DFT results

r2SCAN+rVV10 predicts that CaSn2Se3 (Immm) has an energy above the convex hull of 54 meV/atom, a cohesive energy E_c of 3.92 eV/atom, a crystal density of 5.32 g/cm³ and a ΔE_f with SOC of -1.035 eV/atom.
r2SCAN+U predicts that triclinic HgCr2(P2O7)2 (#2) has a net spin moment of 0.00 μ_B/atom.
r²SCAN predicts that tetragonal Ni12PtSb3 (#123) has a ρ × λ (worst axis) of 35.6 ×10⁻¹⁶ Ω m² and a spin polarization of the current of 3 %.
r²SCAN predicts that tetragonal HfTa4Nb3 (#123) has an unscreened free-electron (Drude) plasma energy of 7.29 eV, a minimum unscreened plasma energy over polarizations of 6.85 eV, a lowest plasmon energy of 13.56 eV, a plasmonic figure of merit −ε′/ε″ at 633 nm of 0.64, a fraction of incident sunlight absorbed by an opaque specimen of 32 % and a visible light transmission (VLT) through a 10 nm film of 39 %.
r²SCAN gives CuBr (P63/mmc) an E_f of -0.29 eV/atom. Experiment gives CuBr (F-43m) a formation enthalpy of -104.6 kJ/mol (298 K).
r2SCAN+U shifted to the HSE06 gap gives triclinic CaMn2(P2O7)2 (#1) a refractive index along c* at a wavelength of 589 nm of 1.65, a refractive index n at 25° from [010] (λ = 589 nm) of 1.84 and a n (λ = 589 nm, E at 18° to a) of 1.88.
HSE gives tetragonal rubidium calcium niobate (#123) a calculated band gap of 3.02 eV.
r²SCAN predicts that BaCo2Ga9 (P6/mmm) has a ρ × λ (worst axis) of 41.3 ×10⁻¹⁶ Ω m².